{"compound": "the reaction MoOCl4* → MoOCl3* + Cl* on Si-terminated tetragonal MoSi2(112) precovered with 5.6 I per nm²", "system": "1.24 nm² cell", "method": "harmonic transition-state theory on rev-vdW-DF2", "remark": "this method missed its lab check on clean surfaces' barriers; the surface itself rearranges; the layer rearranges into a higher form than its reference, and a lower one may exist; the search may have missed a lower arrangement of the layer; may be too fast, as any rise to the separated fragments isn't counted", "log10 of the forward rate constant in s⁻¹ at 200 °C": 9.9, "log10 of the forward rate constant in s⁻¹ at 300 °C": 10.4, "log10 of the forward rate constant in s⁻¹ at 400 °C": 10.8}
{"compound": "the reaction SiI3CH2CHCH2* → CH2CHCH2* + SiI3* on Co/Si-terminated CoSi2(110)", "method": "rev-vdW-DF2", "remark": "this method missed its lab check", "activation barrier relative to the adsorbed reactant [eV]": 1.18, "transition-state energy relative to the gas-phase reactant [eV]": -0.57}
{"compound": "In-Ga-Zn oxide (amorphous, 3:2:1 metal atomic ratio)", "system": "O atom (bonded to 2 In and 2 Ga; to 1 In and 2 Ga without the defect; 2.43 Å from the defect) at an O vacancy holding one H (charge -1; as H on metal; the missing O was bonded to 1 In, 1 Ga and 2 Zn; nearest metals Ga at 1.8 Å, Zn at 1.8 Å, In at 2.4 Å, Zn at 2.4 Å and Ga at 2.6 Å)", "method": "DFT-r2SCAN", "remark": "such values missed their lab check; a learned potential made the glass; it may ionize in a larger cell; metals trap two of the electrons, and in HSE06 such forms are almost never as stable as charge +1", "¹⁷O QCC (C_Q) [MHz]": -4.13, "electric field gradient asymmetry parameter": 0.53}
{"compound": "AP-stacked CdI2-type ZnBr2-on-SnS2 bilayer in the AbC BaC registry", "system": "site letters run upward, cations lowercase and anions uppercase, layers constrained to equal in-plane lattice constants", "method": "DFT (LDA)", "remark": "not checked against measurements", "ΔE vs. AbC AcB stacking [meV per unit cell]": 1.90, "interlayer distance between facing atomic planes [angstrom]": 3.019, "change in electrostatic potential from the bottom vacuum to the top vacuum [mV]": 142.3, "interlayer C-mode frequency (rigid-layer approximation) [cm-1]": 16.5, "rigid-layer breathing mode frequency [cm-1]": 30.8}
{"compound": "rutile TiO2", "space_group": "P42/mnm, tetragonal", "system": "Cr(Ti) defect, charge -1, spin 3/2, about D2h symmetry, nucleus: Cr with 6 O at 1.98 to 2.00 Å, part of the defect and with the most spin", "method": "PBEsol on HSE06 geometries", "atomic spin population (Voronoi partitioning) [electrons]": 2.631}
{"compound": "gaseous AlH3(OH2)", "system": "name: aquatrihydridoaluminium", "method": "binary-encounter-Bethe (BEB) theory on G0W0 levels//ωB97X-D3(BJ)", "remark": "not checked against measurements", "⟨σ_ion v⟩ for Maxwellian electrons at kT_e = 2 eV [m³/s]": 2.5e-16, "⟨σ_ion v⟩ for Maxwellian electrons at kT_e = 3 eV [m³/s]": 2e-15, "⟨σ_ion v⟩ for Maxwellian electrons at kT_e = 5 eV [m³/s]": 1.2e-14, "⟨σ_ion v⟩ for Maxwellian electrons at kT_e = 10 eV [m³/s]": 5.7e-14}
{"compound": "2H-WSe2", "system": "O(Se)–v(W) pair, 2H polytype, lattice fixed to experiment, defect charge -3, point group Cs", "method": "DFT-PBEsol", "mean separation of the defect's oxygen atom from 2 neighbouring tungsten atoms [angstrom]": 1.949}
{"compound": "monoclinic HfO2", "space_group": "P21/c, monoclinic", "system": "Sc(Hf)–Ti(Hf) pair, net charge -1 e", "method": "DFT-r2SCAN", "remark": "such values missed their lab check", "O 1s EB(defective) − EB(pristine) in the initial-state picture for an atom 3.0 Å from the defect centre [eV]": -0.35, "O 1s EB(defective) − EB(pristine) in the initial-state picture for an atom 3.2 Å from the defect centre [eV]": -0.18, "O 1s EB(defective) − EB(pristine) in the initial-state picture for an atom 3.6 Å from the defect centre [eV]": -0.21, "O 1s EB(defective) − EB(pristine) in the initial-state picture for an atom 3.8 Å from the defect centre [eV]": -0.39, "O 1s EB(defective) − EB(pristine) in the initial-state picture for an atom 4.0 Å from the defect centre [eV]": -0.40, "O 1s EB(defective) − EB(pristine) in the initial-state picture for an atom 4.1 Å from the defect centre [eV]": -0.34}
{"compound": "surface reaction Ta(CH3O)4(NH2)* → Ta(CH3O)4* + NH2* on the N termination of ε-phase TaN(10-11)", "method": "rev-vdW-DF2", "remark": "this method puts whole depositions too far uphill; a bond is so stretched that an adsorbate may be little more than its pieces", "reaction energy with each species adsorbed separately [eV]": -1.30}
{"compound": "gas-phase dissociation FeCpEt(CO)2⁺ → FeCpEt(CO) + CO⁺", "method": "ωB97M-V//ωB97X-D3(BJ)", "remark": "not checked against measurements; a ground state's spin is unsure", "D(0 K) [eV]": 8.19}
{"compound": "4H-SiC", "system": "Mg(Si)–N(C) pair, global-minimum configuration found for each charge state", "method": "DD-r²SCAN", "remark": "not checked against measurements", "transition level ε(−/0) measured from the VBM [eV]": 0.91, "pressure coefficient of the (0/-1) charge transition level with respect to the valence band edge [meV/GPa]": 1, "pressure dependence of the (0/-1) level depth below EC, d(EC − ET)/dP [meV/GPa]": 2}
{"compound": "a free-standing (100) film of 6 cation layers cut from polar orthorhombic (Pca21) Hf0.5Zr0.5O2", "system": "polar axis c, Hf and Zr in alternate planes, 1×2 cell, bare, doped with 2 Sm for Hf and 1 O vacancy per 51 Å² cell, dopants in the outermost cation layer at the face with the lower vacuum level before doping", "method": "r²SCAN+rVV10", "remark": "not checked against measurements; the doped film is only metastable", "Sm solution energy with bixbyite Sm2O3 as source and monoclinic HfO2 as sink [eV per Sm]": -0.054, "vacuum-level offset relative to its undoped value (high-E_vac face minus low-E_vac face, labelled prior to doping) [eV]": 1.35}
{"compound": "CaF2", "space_group": "Fm-3m, cubic", "system": "interstitial tin diffusion, path: the lowest for long-range travel, charge 0", "method": "DFT-r2SCAN", "remark": "depends on the cell's size; a rival form or path lies close; not checked against measurements", "pressure derivative of the migration barrier, dE_m/dP [Å^3]": 6.7, "strain derivative of the migration barrier for biaxial strain in the (001) plane (tensile positive), minimum over orientations [meV/%]": -140, "strain derivative of the migration barrier for biaxial strain in the (001) plane (tensile positive), maximum over orientations [meV/%]": 55, "min. dE_m/dε over orientations (uniaxial stress ∥ [110], tensile ε > 0) [meV/%]": -158, "maximum strain derivative of the migration barrier over orientations, uniaxial stress along [110] (tensile strain positive) [meV/%]": 84}
{"compound": "alpha-cristobalite SiO2 (101) surface carrying 4.9 × 10¹⁴ single silanols/cm²", "system": "band of the Si-Cl stretch of Cl bonded to Si (one mode per cell) at the reacting site after the step O-SiMe3* + SiH2Cl2 → O-SiH2Cl* + SiMe3Cl (earlier: SiMe3(NMe2) binds at O-H and loses NMe2 as HNMe2), cell covering 1.6 square nanometres", "method": "DFT-PBEsol", "remark": "not checked against measurements; the product may have lower forms; rough, from few k-points", "IIR per cell (in-plane, x + y) [km/mol]": 120}
{"compound": "hydroxylated α-Al2O3(0001), with 15.3 bridging OH per nm²", "system": "C atom (in a molecule with no bond to the surface; bonded to H, 2 C and Ru; one of 5 alike) of intact adsorbed (2,4-dimethylpentadienyl)(ethylcyclopentadienyl)ruthenium, coverage 0.73 per nm²", "method": "r²SCAN ΔSCF on r²SCAN+rVV10 geometries", "remark": "not checked against measurements", "core-level C 1s binding-energy shift (relative to C bonded to H, 2 C and Ru in gaseous Ru(EtCp)(dmpd), a mean over 5 such atoms) [eV]": -0.86, "initial-state part of the C 1s shift (relative to C bonded to H, 2 C and Ru in gaseous Ru(EtCp)(dmpd), a mean over 5 such atoms) [eV]": -0.24, "final-state (screening) part of the C 1s shift (relative to C bonded to H, 2 C and Ru in gaseous Ru(EtCp)(dmpd), a mean over 5 such atoms) [eV]": -0.62}
{"compound": "AlH(CH3) adsorbed on Al-terminated RuAl(100) precovered with 2.5 (EtCp) per nm²", "system": "1.61 nm² cell", "method": "RPBE//rev-vdW-DF2", "remark": "the same calculation in rev-vdW-DF2 missed its lab check on clean surfaces; the layer rearranges into a higher form than its reference, and a lower one may exist; the search may have missed a lower arrangement of the layer", "formation energy referenced to solid aluminum and CH4 gas [eV]": 1.27}
{"compound": "substitutional Ti on Al sites at the Al3Sc(111)/TaN(0001) interface (WC-type TaN, Ta-terminated)", "system": "one impurity atom per 0.87 nm², near-coincidence match of 1:4 surface cells, in-plane rotation 0°, misfit accommodated by straining TaN -1.6% and -1.6%", "method": "DFT-r2SCAN", "remark": "not checked against measurements; an idealized interface, with no sites tried inside the TaN; the host has moments that may be an artifact; the conductor would break within itself first", "energy to move a solute from a substitutional site in bulk Al3Sc to the Al3Sc fracture surface (negative if bound) [eV]": 0.00}
{"compound": "monoclinic ZrO2", "space_group": "P21/c, monoclinic", "system": "C(i) defect, N↑ − N↓ equivalent to 0 μB at q = +2 and 1 μB at q = +1", "method": "DFT-HSE06", "remark": "one charge is never the lowest (negative U); the host also self-traps holes; such barriers missed their lab check, and real ones can be far lower", "classical hole-capture energy barrier from the crossing of the configuration-coordinate curves, initial charge +1 [eV]": 0.69, "Marcus barrier for hole capture in charge state +1 [eV]": 0.90}
{"compound": "an extra Au atom in amorphous Ru72B28", "system": "relaxed from the largest voids, mean over sites", "method": "DFT-r2SCAN", "remark": "a learned potential made the glass", "Bader charge of Au at rest [e]": -0.39, "Au Bader volume at the local minimum [Å^3]": 16.8, "magnetic moment of Au at rest [μB]": 0, "shortest Au–X distance (X = any atom), relaxed geometry [angstrom]": 2.35}
{"compound": "surface reaction SiH3Cl* → SiH3* + Cl* over IrSi(011), Si-terminated, axes b < a < c, with a preadsorbed Si density of 7.6 per nm²", "system": "1.57 nm² of surface per periodic cell", "method": "harmonic transition-state theory on optB88-vdW//rev-vdW-DF2", "remark": "the same calculation in rev-vdW-DF2 missed its lab check on clean surfaces' barriers", "log10 of the forward rate constant in s⁻¹ at 200 °C": 5.8, "log10 of the forward rate constant in s⁻¹ at 300 °C": 6.9, "log10 of the forward rate constant in s⁻¹ at 400 °C": 7.6, "log10 γ at 300 °C, γ = reaction probability per gas-surface collision": -4.5}
{"compound": "Cl out-diffusion at the Si/Ti-terminated Ti5Si3(0001) surface", "system": "Cl areal density 2.1 nm⁻², from the energetically preferred site 2.15–4.3 Å below the surface to that in the top 2.15 Å", "method": "rev-vdW-DF2", "remark": "not checked against measurements", "Ea (overall, without ZPE) [eV]": 3.25, "change in the energy barrier on including zero-point energy [eV]": -0.01, "pre-exponential factor at 300 °C [s⁻¹]": 4.6e+12}
{"compound": "Pb/Cl/Si(100)-(2×1) (single Pb adatom, one Cl per dimer atom)", "method": "rev-vdW-DF2", "remark": "the same calculation in r2SCAN+rVV10 missed its lab check on barriers; the adatom is metastable, as it's lower once it enters or rearranges the surface", "adatom migration barrier for hopping in the most favourable direction [eV]": 0.853}
{"compound": "wurtzite AlN", "space_group": "P63mc, hexagonal", "system": "Ge(Al)–Hf(Al) pair, charge +1, spin 1/2, about C1 symmetry, nucleus: Al with 4 N at 1.88 to 1.89 Å, 3.16 Å from the atom with the most spin", "method": "DFT-HSE06", "remark": "this charge is never the stable one; the isotropic part lacks core polarization", "smallest-magnitude principal value of the ²⁷Al hyperfine tensor [MHz]": 26.5, "²⁷Al principal hyperfine constant Aii (middle in magnitude) [MHz]": 26.6, "²⁷Al principal hyperfine constant Aii (largest in magnitude) [MHz]": 32.4}
{"compound": "reaction Ni(tmeda)Cl2* → Ni(CH3N(CH2)CH2CH2N(CH3)CH3)Cl2* + H* on Ni/Si-terminated NiSi(111) precovered with 7.8 Ni per nm²", "system": "1.54 nm² cell, tmeda: tetramethylethylenediamine", "method": "r²SCAN+rVV10//rev-vdW-DF2", "remark": "the same calculation in rev-vdW-DF2 missed its lab check on clean surfaces' barriers; may be bound too weakly, as this method favours another spin", "transition-state energy relative to the gas-phase reactant [eV]": -1.69}
{"compound": "thermal ALD of Cu on Cu(111) from Cu(acac)2, then O3, then H2", "system": "doses: 10 Pa for 2 s then 100 Pa for 10 s then 100 Pa for 10 s, with 5 s purges, acac: acetylacetonate", "method": "a mean-field microkinetic model on RPBE//rev-vdW-DF2 (worse than guessing on published processes)", "remark": "this model missed its lab check; the precursor already loosens a ligand as it lands; the model has no sink for the precursor's carbon, so any that stays limits growth; saturation is unsure, as dense layers rebuild the surface; no growth of Cu, with solid CuO favoured; that may be false, as this functional puts deposition too far uphill", "net Cu gain per ALD cycle at a substrate temperature of 100 °C [atoms/nm²]": 0.00, "net Cu gain per ALD cycle at a substrate temperature of 200 °C [atoms/nm²]": 0.00}
{"compound": "protolysis of Rh(EtCp)(CO)2 with PH3 in the gas phase, yielding Rh(PH2)(CO)2 + EtCpH", "system": "EtCpH: 1-ethylcyclopentadiene", "method": "transition-state theory with Eckart tunneling on ωB97M-V//ωB97X-D3(BJ)", "remark": "this method missed its lab check on rates", "log10(k∞/cm³ molecule⁻¹ s⁻¹) at 100 °C": -28.6, "log10(k∞/cm³ molecule⁻¹ s⁻¹) at 200 °C": -25.5, "log10(k∞/cm³ molecule⁻¹ s⁻¹) at 300 °C": -23.4, "log10(k∞/cm³ molecule⁻¹ s⁻¹) at 400 °C": -22.0}
{"compound": "amorphous oxide of In and Ga in the atomic ratio 1:5", "system": "O atom (neighbours Ga at 1.88 Å (which has 5 O), Ga at 1.88 Å (4 O), Ga at 2.06 Å (5 O)), pristine, quenched model 5", "method": "HSE06 ΔSCF on r²SCAN geometries", "remark": "not checked against measurements; a learned potential made the glass", "O 1s XPS binding energy shift vs. the mean over O atoms in the defect-free film [eV]": -0.25}
{"compound": "H-MoTe2 (one layer) on a polar CuGaP2Se6 monolayer substrate", "system": "√3×√3 on 1×1 cells, rotated by 30°, the polar layer strained to fit, the polar layer's dipole towards H-MoTe2, which lies on its side with the Cu", "method": "optB86b-vdW", "remark": "not checked against measurements; the polarity is only the starting one, as the polar layer doesn't keep both", "valence band edge referenced to the upper vacuum level [eV]": -4.997, "E_CBM − E_vac (top side) [eV]": -4.343}
{"compound": "untwisted (0°) bilayer of CdCl2 atop GaSe with the bottom-to-top stacking sequence AbbA CaB", "system": "site letters run upward, cations lowercase and anions uppercase, layers constrained to equal in-plane lattice constants", "method": "optB86b-vdW", "remark": "not checked against measurements; sensitive to the choice of valence shells", "total-energy difference E_tot − E_tot(AbbA BcA) [meV per unit cell]": -1.09, "interlayer distance between facing atomic planes [angstrom]": 3.108}
{"compound": "Cu2O", "space_group": "Pn-3m", "system": "Re on Cu's site, with the pure elements as reservoirs", "method": "r²SCAN with HSE06 band edges", "remark": "not checked against measurements", "defect formation enthalpy with the Fermi energy at midgap [eV]": 2.94, "ground-state defect charge for EF − EV = Eg/2 [e]": 1}
{"compound": "SiH4* → SiH3* + H* on Ir(211) precovered with 1.6 hfac nm⁻²", "system": "1.82 nm² cell, hfac: hexafluoroacetylacetonate", "method": "rev-vdW-DF2", "remark": "this method missed its lab check on clean surfaces' barriers; it may split as it lands; the saddle is mainly another motion than the bond's breaking; a reactant or product has no intact minimum", "activation barrier relative to the adsorbed reactant [eV]": 0.18}
{"compound": "O3≡Si• dangling bond near the SiO2/Si0.75Ge0.25(001) interface, with the Si0.75Ge0.25 pseudomorphically strained to Si", "system": "3.6 Å into the amorphous SiO2 from interface 2, total charge 0, reaction: Si-H + H2S → Si-SH + H2", "method": "r²SCAN + harmonic transition-state theory", "remark": "one path at one site in one model; the products have a lower arrangement; only H's modes are counted; no tunnelling; not checked against measurements", "H/D KIE for the reverse step at 125 °C": 2.4, "H/D KIE for the reverse step at 400 °C": 2.2}